Computed values

| Crystal | Symmetry | Theory | Result |
|---|---|---|---|
| Ba8PdGa2 | C2/m | r2SCAN+rVV10 | electrons per atom (filled shells, Ba 5p) 6.0; band centre from the Fermi level (filled shells, Ba 5p) -14.44 eV; electrons per atom (filled shells, Pd 4d) 9.7; band centre from the Fermi level (filled shells, Pd 4d) -3.20 eV; electrons per atom (filled shells, Ga 4s) 1.8; band centre from the Fermi level (filled shells, Ga 4s) -5.57 eV |
| K4O4Sn | No. 2 | r2SCAN | electrons per atom (filled shells, O 2p) 5.2; band centre from the valence band top (filled shells, O 2p) -0.74 eV |
| InTe4Y2 | No. 227 | r2SCAN+rVV10 | electrons per atom (filled shells, Te 5p) 4.6; band centre from the Fermi level (filled shells, Te 5p) -3.18 eV |
| BaRu3Sn6 | No. 63 | r2SCAN | electrons per atom (filled shells, Ba 5p) 6.0; band centre from the Fermi level (filled shells, Ba 5p) -13.93 eV; electrons per atom (filled shells, Ru 4d) 7.6; band centre from the Fermi level (filled shells, Ru 4d) -2.18 eV; electrons per atom (filled shells, Sn 5s) 1.5; band centre from the Fermi level (filled shells, Sn 5s) -7.31 eV |